{"formula": "LiSmSi", "sg": "P-62m", "xc": "vdW-DF-cx", "density [g/cm³]": 4.95, "energy above competing phases [meV/atom]": -15, "states at Fermi level [per eV per atom]": 0.07}
{"formula": "ThP2S6", "sg": "P42/m", "xc": "DFT-HSE06", "magnetic moment [μB per atom]": 0.00}
{"formula": "Na4Li5Mg6GaSb8O32", "sg": "I-4", "xc": "DFT-r2SCAN", "density [g/cm³]": 4.59, "cohesive energy [eV/atom]": 4.49}
{"formula": "Pb16PdZr3Ti12O48", "sg": "Pm", "xc": "r²SCANh", "formation energy [eV per atom]": -2.45}
{"formula": "thallium gallium diselenide", "sg": "I4/mcm", "xc": "DFT-r2SCAN", "formation energy [eV per atom]": -0.68}
{"formula": "NaSr5Ca2MnMo7O32", "sg": "P-4", "xc": "r²SCAN+rVV10", "shear modulus [GPa]": 35, "Young's modulus [GPa]": 90}
{"formula": "MgSnSb2", "sg": "I-42d", "case": "(110) surface", "xc": "RPBE", "adsorption energy of whole CO2 in RPBE [eV]": -0.10}
{"formula": "antifluorite lithium oxide", "case": "ion: Li, by: vacancy, directions: 3", "xc": "HSE06 (on a learned potential's structures, which DFT didn't relax again where its forces were small, with any size correction from that potential's own relaxations, and in HSEsol's lattice)", "migration barrier for Li by vacancies in all three directions, by HSE06 [eV]": 0.29}
{"formula": "Pt3SbP5", "sg": "P3", "case": "(10-11) surface", "xc": "DFT-r2SCAN", "remark": "may be polar", "surface energy [J/m²]": 1.31}
{"formula": "MgNiSiO4", "sg": "Imma", "xc": "r²SCAN+U", "magnetic moment [μB per atom]": 0.00}
{"formula": "MgIn4Al2SiP8", "sg": "P2", "xc": "r²SCAN+rVV10", "volume [Å³ per atom]": 22.9}
{"formula": "K3Pt3Si2Bi", "sg": "P-62m", "xc": "DFT-PBEsol", "volume [Å³ per atom]": 21.6}